We ran r²SCAN+rVV10 on TlBi₂Cl₇ in P1̄ and found that its vibrational free energy (50 K) is 21 meV/atom, its vibrational free energy (100 K) is 13 meV/atom, its vibrational free energy (200 K) is -16 meV/atom, its vibrational free energy (298 K) is -56 meV/atom, its vibrational free energy (600 K) is -224 meV/atom and its vibrational free energy (1000 K) is -507 meV/atom.
We ran r²SCAN+U on BaCaMn₂O₅ in P4/mmm and found that its vibrational free energy (50 K) is 59 meV/atom, its vibrational free energy (100 K) is 57 meV/atom, its vibrational free energy (200 K) is 48 meV/atom, its vibrational free energy (298 K) is 31 meV/atom, its vibrational free energy (600 K) is -59 meV/atom and its vibrational free energy (1000 K) is -235 meV/atom.
We ran r2SCAN on Y₃NbO₇ in C222₁ and found that its vibrational free energy (50 K) is 62 meV/atom, its vibrational free energy (100 K) is 61 meV/atom, its vibrational free energy (200 K) is 51 meV/atom, its vibrational free energy (298 K) is 34 meV/atom, its vibrational free energy (600 K) is -56 meV/atom and its vibrational free energy (1000 K) is -231 meV/atom.
We ran r²SCAN+rVV10 on WMoSe₃S in P6̄m2 and found that its vibrational free energy (50 K) is 41 meV/atom, its vibrational free energy (100 K) is 38 meV/atom, its vibrational free energy (200 K) is 24 meV/atom, its vibrational free energy (298 K) is 0.0 meV/atom, its vibrational free energy (600 K) is -114 meV/atom and its vibrational free energy (1000 K) is -325 meV/atom.
When BaZnB2O5 in C2 is calculated with r2SCAN, the vibrational free energy (50 K) is 94 meV/atom, the vibrational free energy (100 K) is 92 meV/atom, the vibrational free energy (200 K) is 81 meV/atom, the vibrational free energy (298 K) is 64 meV/atom, the vibrational free energy (600 K) is -18 meV/atom and the vibrational free energy (1000 K) is -178 meV/atom.
We ran r²SCAN+U on AlVO₃ in P2₁/m and found that its vibrational free energy (50 K) is 84 meV/atom, its vibrational free energy (100 K) is 84 meV/atom, its vibrational free energy (200 K) is 79 meV/atom, its vibrational free energy (298 K) is 68 meV/atom, its vibrational free energy (600 K) is 4 meV/atom and its vibrational free energy (1000 K) is -135 meV/atom.
We ran r2SCAN on Al₂CrS₄ in P1̄ and found that its vibrational free energy (50 K) is 47 meV/atom, its vibrational free energy (100 K) is 45 meV/atom, its vibrational free energy (200 K) is 33 meV/atom, its vibrational free energy (298 K) is 12 meV/atom, its vibrational free energy (600 K) is -93 meV/atom and its vibrational free energy (1000 K) is -289 meV/atom.
We ran r2SCAN on RbAg₃Se₂ in C2/m and found that its vibrational free energy (50 K) is 14 meV/atom, its vibrational free energy (100 K) is 4 meV/atom, its vibrational free energy (200 K) is -31 meV/atom, its vibrational free energy (298 K) is -78 meV/atom, its vibrational free energy (600 K) is -266 meV/atom and its vibrational free energy (1000 K) is -576 meV/atom.
When Ni₄Ir in I4/m is calculated with r2SCAN, the vibrational free energy (50 K) is 35 meV/atom, the vibrational free energy (100 K) is 33 meV/atom, the vibrational free energy (200 K) is 17 meV/atom, the vibrational free energy (298 K) is -8 meV/atom, the vibrational free energy (600 K) is -129 meV/atom and the vibrational free energy (1000 K) is -349 meV/atom.
We ran r²SCAN+U+rVV10 on Co(O2)F2 in P2/c and found that its vibrational free energy (50 K) is 55 meV/atom, its vibrational free energy (100 K) is 51 meV/atom, its vibrational free energy (200 K) is 32 meV/atom, its vibrational free energy (298 K) is 5 meV/atom, its vibrational free energy (600 K) is -118 meV/atom and its vibrational free energy (1000 K) is -337 meV/atom.
We ran r2SCAN on LaPdTl in P6̄2m and found that its vibrational free energy (50 K) is 14 meV/atom, its vibrational free energy (100 K) is 5 meV/atom, its vibrational free energy (200 K) is -28 meV/atom, its vibrational free energy (298 K) is -73 meV/atom, its vibrational free energy (600 K) is -256 meV/atom and its vibrational free energy (1000 K) is -560 meV/atom.
When La2Be2GeO7 in P-421m is calculated with r2SCAN, the vibrational free energy (50 K) is 77 meV/atom, the vibrational free energy (100 K) is 76 meV/atom, the vibrational free energy (200 K) is 68 meV/atom, the vibrational free energy (298 K) is 54 meV/atom, the vibrational free energy (600 K) is -24 meV/atom and the vibrational free energy (1000 K) is -181 meV/atom.